Calculated properties

Q: What does r²SCAN give for the barium scandium oxide Ba3Sc4O9 [R-3]?
A: The lattice constant a is 5.791 Å, the lattice constant c is 23.81 Å, the density is 5.302 g/cm³, the mean distance to the nearest neighbour is 2.195 Å, the shortest distance from Sc to its first shell of neighbours is 2.065 Å and the longest distance from Sc to its first shell of neighbours is 2.244 Å.